{"compound": "a-Al₂O₃ with a surface OH coverage of 7.2 per nm²", "system": "reaction O-H* + AlMe3 → O-AlMe2* + CH4 (AlMe3 = trimethylaluminium) at a full inhibitor layer of (dimethylamino)trimethylsilane (bound by SiMe3(NMe2) + H* → SiC3H9* + C2H7N; 2.7 per nm²), 1.11 nm² cell, gas at 10 Pa", "method": "transition-state theory on HSE06-D3(BJ)//r2SCAN+rVV10", "remark": "not checked against measurements; one patch of a glass that a learned potential made; the slab has a lower form; with estimated vibrations", "Arrhenius activation energy of the reaction from the adsorbed state at 250 °C [eV]": 0.56, "lg(k/s⁻¹) for the reaction starting from the adsorbed state, 250 °C": 7.7, "lg(k_rev/s⁻¹), T = 250 °C": -8.6, "Arrhenius activation energy for product desorption into the gas phase at 250 °C [eV]": 0.05, "log10 of the desorption rate constant of the gaseous product in s⁻¹ at 250 °C": 12.6, "log10 of the probability of reaction per gas-surface collision at 250 °C": -4.0}
{"compound": "Hf in place of one Ir atom 0.6 Å below the Si-terminated IrSi(011) surface", "system": "axes b < a < c, Hf relaxes off the site", "method": "rev-vdW-DF2", "remark": "this method missed its lab check on pure metals", "E_sub (Hf replacing Ir, solid Hf and Ir as references) [eV]": 0.15}
{"compound": "(2×1) phase of H-covered Si(001)", "system": "reaction Ge (second layer) + Si (top layer) → Ge (top layer) + Si (second layer) (direct exchange between the top two layers; the two bonded atoms swap places directly, with no adatom or vacancy to help), 2.36 nm² cell", "method": "transition-state theory on r2SCAN+rVV10", "remark": "not checked against measurements; a bare dimer is flat rather than buckled in some state; a higher saddle may lie on the way", "log k (base 10, s⁻¹), 400 °C": -12.1, "log k (base 10, s⁻¹), 600 °C": -6.0, "log k (base 10, s⁻¹), 800 °C": -2.1, "log k (base 10, s⁻¹), 1000 °C": 0.5}
{"compound": "α-quartz O₂Si", "system": "As interstitial defect, in the lowest form on its migration path", "method": "HSE06", "remark": "a rival form or path lies close; depends on the cell's size; not checked against measurements", "lowest principal value of the elastic dipole tensor for q = -1, EF = E_VBM (positive = expansive) [eV]": -2.0, "elastic dipole tensor, middle principal component, q = -1, EF at VBM, positive if the defect expands the lattice [eV]": 9.7, "highest principal component of the elastic dipole tensor, P_max (charge state -1, Fermi level at the valence band maximum, positive for expansion of the host) [eV]": 14.1}
{"compound": "amorphous In-Ga-Zn-O (In:Ga:Zn = 5:1:3)", "system": "O atom (of those within 4 Å) whose 1s level changes most at an O vacancy (charge 0)", "method": "r2SCAN", "remark": "such values missed their lab check; a learned potential made the glass; some sites may ionize in a larger cell; some sites aren't minima in HSE06", "average absolute ¹⁷O quadrupole coupling constant C_Q for 15 sites [MHz]": 3.96, "smallest absolute ¹⁷O quadrupole coupling constant C_Q among 15 sites [MHz]": 1.86, "unsigned ¹⁷O QCC (C_Q), max. over 15 sites [MHz]": 6.33, "¹⁷O C_Q magnitude std. dev. (1σ, 15 sites) [MHz]": 1.19}
{"compound": "the reaction Ru(C2H5)Cp(CO)2* → Ru(C2H5)Cp(CO)* + CO* on Ru(0001) precovered with 1.9 (Cp) per nm²", "system": "1.59 nm² cell", "method": "harmonic transition-state theory on optB88-vdW//rev-vdW-DF2", "remark": "the same calculation in rev-vdW-DF2 missed its lab check on clean surfaces' barriers; may be too fast, as any rise to the separated fragments isn't counted", "log10(k1/s⁻¹), forward step, T = 200 °C": 13.0, "log10(k1/s⁻¹), forward step, T = 300 °C": 13.1, "log10(k1/s⁻¹), forward step, T = 400 °C": 13.1, "log10 of the reactive sticking probability at 300 °C, assuming no blocking by the layer": 0.0}
{"compound": "InGaZnO₄ (amorphous, low density, 5.53 g/cm³)", "system": "In atom (bonded to 6 O at 2.11 to 2.62 Å), defect-free, quenched sample 7", "method": "HSE06 on r2SCAN geometries", "remark": "such values missed their lab check, which had only other elements; a learned potential made the glass", "C_Q(¹¹⁵In) [MHz]": -90}
{"compound": "Ru(0001) (clean) vs. a-SiO₂ (4.1 OH nm⁻²)", "system": "initial uptake of bis(2,4-dimethylpentadienyl)ruthenium after the inhibitor bis(dimethylamino)dimethylsilane (100 Pa; a layer with a one-molecule gap in each cell wherever it stays), precursor at 10 Pa", "method": "transition-state theory on r2SCAN+rVV10 (no better than guessing on published processes)", "remark": "this method missed its lab check on sticking probabilities; first steps on ideal surfaces, not a film's selectivity; one patch of a glass that a learned potential made; the slab has a lower form; this approach missed its lab check on selectivity; uptake on Ru(0001) may be too high; uptake on SiO2 may be too high", "decadic logarithm of the uptake rate ratio r(Ru(0001))/r(SiO₂) at 150 °C": 11.8, "decadic logarithm of the uptake rate ratio r(Ru(0001))/r(SiO₂) at 250 °C": 10.4, "decadic logarithm of the uptake rate ratio r(Ru(0001))/r(SiO₂) at 350 °C": 9.5}
{"compound": "the reaction ZnF2* → ZnF* + F* on Ir(111)", "method": "optB88-vdW//rev-vdW-DF2", "remark": "the same calculation in rev-vdW-DF2 missed its lab check", "reaction barrier measured from the adsorbed reactant [eV]": 0.16, "ETS relative to the gas-phase reactant [eV]": -1.22}
{"compound": "non-crystalline Ga₂O₃", "system": "Ga atom (with a share of the trapped electrons; neighbours O at 1.92, 1.94 and 1.97 Å; nearest metal Ga at 2.87 Å; 1.43 Å from the defect) at an O vacancy (charge 0; the missing O was bonded to 4 Ga; nearest metals Ga at 1.4 Å, Ga at 2.0 Å, Ga at 2.1 Å, Ga at 2.2 Å and Ga at 3.4 Å)", "method": "r2SCAN", "remark": "a learned potential made the glass", "change in s-orbital occupation in the atomic sphere relative to the same atom in the defect-free structure": 0.17}
{"compound": "Ti(N(CH3)2)2(C2H5)Cl adsorbed on Al-terminated Al3Ti(110)", "method": "RPBE//rev-vdW-DF2", "remark": "the same calculation in rev-vdW-DF2 missed its lab check", "formation energy w.r.t. Ti(s) + CH₄(g) + NH₃(g) + HCl(g) + H₂(g) [eV]": 4.26}
{"compound": "ZrN", "space_group": "Fm-3m", "system": "Ru migration by the vacancy mechanism, on N's site, paired with a vacancy of N", "method": "RPBE on r2SCAN geometries", "remark": "the same calculation in r2SCAN missed its lab check", "activation energy of diffusion at a fixed vacancy concentration [eV]": 2.81}
{"compound": "polar orthorhombic (Pca21) HfO₂ with Ti on 6.25% of the cation sites", "system": "(001) film at -3% biaxial strain, one quasi-random Hf30Ti2O64 cell, single domain, axis 1 the long one and 3 along the polarization as counted from fluorite", "method": "r2SCAN", "remark": "not checked against measurements", "piezoelectric coefficient e33 [C/m²]": -0.21, "piezoelectric coefficient e31 [C/m²]": -0.94, "piezoelectric coefficient e32 [C/m²]": -1.69, "piezoelectric coefficient e15 [C/m²]": -0.04, "piezoelectric coefficient e24 [C/m²]": 0.90}
{"compound": "monoclinic O₂Zr", "space_group": "P2₁/c, #14", "system": "substitutional Sb impurity at the Zr site, charge +1, no free-carrier scattering, 1e20 defects/cm³, averaged over directions", "method": "PBEsol (partly with r2SCAN force constants) + T-matrix and Boltzmann transport", "remark": "the same calculation in r2SCAN missed its lab check on dopants that give free carriers; the defect's scattering is probably a little low; the host's anharmonic force constants fit less well than usual", "κ_lat at room temperature with the defect modeled as a pure force-constant perturbation [W m-1 K-1]": 9.04}
{"compound": "amorphous In-Ga-Zn oxide (In:Ga:Zn = 1:1:4)", "system": "O atom (of a hydroxyl; neighbours Ga at 1.91 Å (which has 4 O), Zn at 2.06 Å (3 O), Zn at 2.46 Å (5 O); H at 0.983 Å; 0.98 Å from the defect) at interstitial H (charge -1; as a hydroxyl; nearest metals Ga at 2.4 Å, Zn at 2.5 Å, Zn at 2.6 Å, Ga at 2.8 Å and Ga at 3.0 Å)", "method": "HSE06 ΔSCF on r2SCAN geometries", "remark": "a learned potential made the glass; it may ionize in a larger cell; metals trap two of the electrons, and in HSE06 such forms are almost never as stable as charge +1; without the cell's charged background, about 0.2 eV higher per unit of positive charge", "ΔBE(O 1s) relative to the O mean in the defect-free film [eV]": 1.13}
{"compound": "a-HfO₂ with a surface OH coverage of 6.7 per nm²", "system": "reaction O-H* + Hf(NEtMe)4 → O-Hf(NEtMe)3* + HNEtMe (Hf(NEtMe)4 = tetrakis(ethylmethylamido)hafnium) at a full inhibitor layer of bis(dimethylamino)dimethylsilane (bound by SiMe2(NMe2)2 + H* → SiC4H12N* + C2H7N; 1.7 per nm²), less one molecule per cell,, 1.19 nm² cell, gas at 10 Pa", "method": "transition-state theory on ωB97M-V//r2SCAN+rVV10", "remark": "not checked against measurements; one patch of a glass that a learned potential made; other bonds change too; with estimated vibrations", "lg(k_rev/s⁻¹), T = 250 °C": 12.6, "log10 of the probability of reaction per gas-surface collision at 250 °C": 0.0}
{"compound": "the reaction AlClI2* → AlI2* + Cl* on Al/Rh-terminated RhAl(110)", "method": "harmonic transition-state theory on RPBE//rev-vdW-DF2", "remark": "the saddle has no imaginary mode on a rigid slab", "log10 of the reaction probability per gas-surface collision at 300 °C": 0.0}
{"compound": "solid Nb(C2H6Se)Cl5 (C2H6Se has SMILES C[Se]C)", "system": "molecular crystal, space group Cmc21, 2 formula units per primitive cell", "method": "r2SCAN-D4//rev-vdW-DF2", "remark": "the same calculation in rev-vdW-DF2 missed its lab check on differences between like compounds", "static sublimation energy without vibrational contributions [kJ mol⁻¹]": 85.9, "ΔH_subl at T = 298 K [kJ mol⁻¹]": 81.2, "change in D4 dispersion energy on sublimation (static, gas minus crystal) [kJ mol⁻¹]": 48.7}
{"compound": "clean Si(111)-2×2 with adatoms", "system": "band of the antisymmetric Si-H stretch of SiH3 bonded to Si (2 modes per cell) at the reacting site after the step SiH4(g) → SiH3* + H* (at an adatom and the nearest rest atom (bare Si and bare Si)), 1.5 nm² cell", "method": "r2SCAN+rVV10", "remark": "not checked against measurements; this method's intensities are noisy on Si and Ge, and weak ones by twofold or more; the product may have lower forms", "IR intensity per cell with the field normal to the surface [km/mol]": 0.0}
{"compound": "amorphous In2O3", "system": "O atom (bonded to 4 In; 3.88 Å from the defect) at an O vacancy (charge +2; the missing O was bonded to 3 In; nearest metals In at 2.4 Å, In at 2.6 Å, In at 2.8 Å, In at 3.8 Å and In at 3.9 Å)", "method": "r2SCAN", "remark": "not checked against measurements; a learned potential made the glass; without the cell's charged background, about 0.2 eV higher per unit of positive charge; with the core hole its sign may differ", "ΔEB(O 1s, initial state) with respect to the pristine-film O average [eV]": 0.85, "ΔEB(O 1s, initial state) with respect to the same site in the defect-free cell [eV]": 0.15}
{"compound": "amorphous In-Ga-Zn-O (In:Ga:Zn = 2:1:2)", "system": "Ga atom (neighbours O at 1.84, 1.85 and 1.89 Å; nearest metal Zn at 3.12 Å; 1.8 Å from the defect) with the most spin in its sphere at an O vacancy (charge +1; the missing O was bonded to 2 In, 1 Ga and 1 Zn; nearest metals Ga at 1.8 Å, Zn at 1.9 Å, In at 2.7 Å, In at 2.8 Å and Zn at 3.3 Å)", "method": "HSE06 on r2SCAN geometries", "remark": "a learned potential made the glass; this form is never the stable one in HSE06", "s-channel spin population in the atom's projector augmented-wave sphere [electrons]": 0.051, "spin-up minus spin-down p occupancy of the atom's PAW sphere [electrons]": 0.067, "atomic d spin population ρd within the PAW radius [electrons]": 0.014}
{"compound": "neutral Fe atom interacting with a second neutral Fe atom in vacuum", "system": "lowest electronic state found", "method": "scalar-relativistic r2SCAN", "highest occupied one-electron energy level at an internuclear separation of 1.2 Å [eV]": -3.33, "highest occupied one-electron energy level at an internuclear separation of 1.3 Å [eV]": -3.80, "highest occupied one-electron energy level at an internuclear separation of 1.4 Å [eV]": -3.28, "highest occupied one-electron energy level at an internuclear separation of 1.5 Å [eV]": -3.65, "highest occupied one-electron energy level at an internuclear separation of 1.6 Å [eV]": -3.89, "highest occupied one-electron energy level at an internuclear separation of 1.8 Å [eV]": -3.45}
{"compound": "monoclinic (P21/c) Hf0.5Zr0.5O2 with Ga on 6.25% of the cation sites and compensating vacancies on 1.56% of the O sites", "system": "clamped to the polar phase's (111) plane at -2% biaxial strain, in its own lowest orientation, one quasi-random Hf15Zr15Ga2O63 cell", "method": "r2SCAN+rVV10", "remark": "the monoclinic phase is strongly distorted", "mean Bader charge on Ga atoms [e]": 2.00, "mean Bader charge on Hf atoms [e]": 2.72, "mean Bader charge on Zr atoms [e]": 2.69, "mean Bader charge on O atoms [e]": -1.35}
{"compound": "HfO₂ (polar orthorhombic, No. 29) doped with In and Nb on 3.12% and 3.12% of the cation sites respectively", "system": "stress-free, one quasi-random Hf30InNbO64 cell, single domain, axis 1 the long one and 3 along the polarization as counted from fluorite", "method": "r2SCAN+rVV10", "clamped-ion term e33^(0) [C/m²]": 0.62, "ion-relaxation contribution to e33 [C/m²]": -2.03, "clamped-ion elastic constant C33 [GPa]": 452}